Computed values

V_W in a-W39Si23N38, arithmetic mean over sites / RPBE on r2SCAN geometries (remark: not checked against measurements; a learned potential made the glass; sites were chosen for an easy hop of the host's atom) / energy barrier for a neighboring W atom to hop into the vacancy: 1.28 eV
V_W in a-W2C, arithmetic mean over sites / RPBE on r2SCAN geometries (remark: not checked against measurements; a learned potential made the glass; sites were chosen for an easy hop of the host's atom) / energy barrier for a neighboring W atom to hop into the vacancy: 0.81 eV
V_W in a-Ru46W28N26, arithmetic mean over sites / RPBE on r2SCAN geometries (remark: not checked against measurements; a learned potential made the glass; only 2 sites gave a value; sites were chosen for an easy hop of the host's atom) / energy barrier for a neighboring W atom to hop into the vacancy: 1.31 eV
V_W in a-Ta40W35Si25, arithmetic mean over sites / RPBE on r2SCAN geometries (remark: not checked against measurements; a learned potential made the glass; only 2 sites gave a value; sites were chosen for an easy hop of the host's atom) / energy barrier for a neighboring W atom to hop into the vacancy: 1.43 eV
V_W in a-W4N, arithmetic mean over sites / RPBE on r2SCAN geometries (remark: not checked against measurements; a learned potential made the glass; sites were chosen for an easy hop of the host's atom) / energy barrier for a neighboring W atom to hop into the vacancy: 0.74 eV